Calculated properties

With HSE06-D3//r²SCAN+rVV10, we obtain for Hf(NEtMe)4 adsorbed on Si(111), with one CH3 on each top Si atom (0.65 intact molecules per nm²) (remark: not checked against measurements) an adsorption energy (negative if bound) of -0.70 eV.
Calculations on the isolated neutral Mn–Pt diatomic system (state: lowest found, energy reference: free atoms) with scalar-relativistic PBE0 (remark: not checked against measurements) yield an interaction energy (0.7 Å apart) of 725.4 eV, an interaction energy (0.8 Å apart) of 411.8 eV and an interaction energy (0.9 Å apart) of 242.0 eV.
Calculations on tetragonal HfO2 (P42/nmc) whose cation sites are 12.5% Y and 6.25% Ce and whose O sites are 3.12% vacant for charge compensation (no applied stress, one SQS realization with cell contents Hf26Y4Ce2O62) with r2SCAN (remark: not checked against measurements; the tetragonal cell is distorted, and is tetragonal only on average) yield a computed band gap (counting any defect levels) of 2.05 eV.
Calculations on SiHCH3 on (010)-oriented ScSi with a mixed Sc/Si terminating layer (crystal axes chosen so that c < a < b) with optB88-vdW//rev-vdW-DF2 (remark: the same calculation in rev-vdW-DF2 missed its lab check) yield a formation energy (against CH4(g), SiH4(g) and H2(g)) of -0.36 eV.
Calculations on the isolated neutral Hg–Bi diatomic system (lowest-energy electronic state found) with scalar-relativistic r²SCAN yield a highest occupied orbital energy (1.6 Å apart) of -4.99 eV, a highest occupied orbital energy (1.8 Å apart) of -4.73 eV, a highest occupied orbital energy (2 Å apart) of -4.55 eV, a highest occupied orbital energy (2.2 Å apart) of -4.40 eV, a highest occupied orbital energy (2.4 Å apart) of -4.26 eV and a highest occupied orbital energy (2.6 Å apart) of -4.47 eV.
With ωB97M(2)//PBE0-D3(BJ), we obtain for the gas-phase reaction MoO2(acac)2 + H2 → MoO2H(acac) + Hacac (acac: acetylacetonato) (remark: not checked against measurements) an activation enthalpy at 298 K (one step, from separated reactants) of 150.0 kJ/mol.
Calculations on Cd on Al's site at the intrinsic stacking fault on (111) in Al [Fm-3m] with RPBE on rescaled r²SCAN geometries (VASP) (remark: not checked against measurements) yield a segregation energy (on the site nearest the fault plane, negative if bound) of -0.028 eV.
Calculations on C-site Cl in beta-silicon carbide ([defect] = 1×10²⁰ cm⁻³, q = +3, ignoring scattering from mobile carriers) with PBEsol (partly with r²SCAN force constants) + T-matrix and Boltzmann transport (remark: the same calculation in r2SCAN missed its lab check on dopants that give free carriers; from a small supercell, whose images affect the defect strongly) yield a mean phonon-defect scattering rate from the mass change alone (2 THz) of 0.055 ns⁻¹, a mean phonon-defect scattering rate from the mass change alone (3 THz) of 0.32 ns⁻¹, a mean phonon-defect scattering rate from the mass change alone (4 THz) of 1.2 ns⁻¹, a mean phonon-defect scattering rate from the mass change alone (6 THz) of 12 ns⁻¹, a mean phonon-defect scattering rate from the mass change alone (8 THz) of 45 ns⁻¹ and a mean phonon-defect scattering rate from the mass change alone (12 THz) of 20 ns⁻¹.
With optB88-vdW//rev-vdW-DF2, we obtain for SiHCl3(ads) → SiCl3(ads) + H(ads) on Si-terminated tetragonal MoSi2(112) (remark: not checked against measurements) a reaction energy (each species adsorbed separately) of -1.21 eV.
Calculations on the gas-phase reaction Mo(OiPr)6 → MoH(OiPr)5 + Me2CO with PBE0-D3(BJ) yield a magnitude of the transition state's imaginary frequency of 196 cm-1, a C-H distance in the transition state (breaking bond) of 1.811 Å, a Mo-O distance in the transition state (breaking bond) of 2.479 Å and a Mo-H distance in the transition state (forming bond) of 1.708 Å.
With r²SCAN on r²SCAN+rVV10 geometries, we obtain for an I atom (bonded to Hf, and to 3 Mo of the surface; one of 3 alike) of intact adsorbed HfI4 on clean (110) surface of molybdenum (0.89 nm⁻² coverage) (remark: partly dissociated, with a bond stretched by over 18%) a Bader charge of I (ground state) of -0.52 e, a Bader charge of I (with the core hole, counting its charge) of -0.14 e, an adsorbate's gain of Bader electrons with the core hole (which overstates the charge transfer) of 0.73 and a range of the initial-state I 3d5/2 shifts over the like atoms (highest less lowest) of 0.19 eV.
Calculations on the reaction O-H* + MoO2Br2 → O-MoOBr2(OH)* on a-HfO2 slab with 6.7 surface OH per nm² (1.19 nm² periodic slab model) with optB88-vdW//r²SCAN+rVV10 (remark: not checked against measurements; one patch of a glass that a learned potential made) yield a reaction energy (from the separated reactants to the adsorbed products) of -1.45 eV.
Calculations on the dissociation of adsorbed AlH2I into adsorbed AlHI and H on the Al/Rh-terminated RhAl(110) surface with r²SCAN+rVV10//rev-vdW-DF2 (remark: the same calculation in rev-vdW-DF2 missed its lab check) yield an energy of the transition state relative to the gas-phase reactant of -3.68 eV.
With rev-vdW-DF2, we obtain for Hf/N-terminated HfN(100) with adsorbed HfCl a net Bader charge on the adsorbate of -0.09 e, a work function change on adsorption (one adsorbate per 1.03 nm²) of 0.36 eV and a highest harmonic wavenumber of the adsorbate of 259 cm-1.
Calculations on an O atom (neighbours Ga at 1.92 Å (which has 4 O), Ga at 1.93 Å (6 O), In at 2.23 Å (4 O), In at 2.62 Å (7 O); 2.34 Å from the defect) at an O vacancy (charge 0; the missing O was bonded to 2 In and 1 Ga; nearest metals In at 1.5 Å, In at 1.8 Å, Ga at 1.9 Å, Ga at 3.5 Å and In at 3.6 Å) in amorphous In-Ga oxide (In:Ga = 2:1) with LAK ΔSCF on r²SCAN geometries (remark: not checked against measurements; a learned potential made the glass) yield a core-level O 1s binding-energy shift (relative to its element's mean in the defect-free film) of -0.31 eV.
Calculations on As substituting for Si at the symmetric Σ3 [1-10] tilt grain boundary with (112) boundary plane in fluorite CoSi2 (one solute per 1.04 nm² of boundary area) with r2SCAN (remark: not checked against measurements; the fracture surfaces are metastable) yield a Rice-Wang change in the work of separation per solute atom (negative if embrittling) (solute at its most stable site on either fracture surface) of -1.26 eV, a change in the work of separation per area (solute at its most stable site on either fracture surface) of -0.19 J/m² and a free-surface segregation energy from a substitutional site in bulk CoSi2 (negative if bound) (solute at its most stable site on either fracture surface) of -1.43 eV.